Computed values

DFT (r2SCAN) gives InGe5N7 (F-43m) a magnetization M of 0.0 μB/atom.